Simulation summary

PBEsol gives GaFeMnAs (No. 4) a density of states N(E) averaged over approximately EF ± 0.2 eV of 0.664 states/eV per atom, a spin polarization ratio near the Fermi energy of -55.73 % and a largest on-site spin moment of 1.946 μB.

PBE predicts that Co₃ZrB₂ (No. 191) has a density of states N(E) averaged over approximately EF ± 0.2 eV of 0.540 states/eV per atom.

LDA predicts that PtTe (R-3m) (-2% biaxial strain in the (0001) plane) has a density of states N(E) averaged over approximately EF ± 0.2 eV of 0.485 states/eV per atom and a mean Fermi speed of 8.083 10⁵ m/s.

PBEsol predicts that AlTiBi₂O₆ (No. 38) (ε_[010] = -2%, uniaxial) has a density of states N(E) averaged over approximately EF ± 0.2 eV of 0.361 states/eV per atom, a spin polarization ratio near the Fermi energy of 38.63 %, a largest on-site spin moment of 0.369 μB, a strain energy Es of 3.177 meV/atom and a uniaxial stress (tension positive) of -4.159 GPa.

LAK gives TaOTe (Cmmm) (on the lattice of TaOSe) a density of states N(E) averaged over approximately EF ± 0.2 eV of 0.441 states/eV per atom.

r2SCAN gives RuAs (Pnma) a density of states N(E) averaged over approximately EF ± 0.2 eV of 0.673 states/eV per atom.

LDA predicts that GeGa₂Se₄ (No. 166) has a density of states N(E) averaged over approximately EF ± 0.2 eV of 0.180 states/eV per atom.

r2SCAN predicts that GaScN₂ (No. 123) (with the lattice vectors of ScInN₂) (remark: doubtful) has a density of states N(E) averaged over approximately EF ± 0.2 eV of 0.045 states/eV per atom.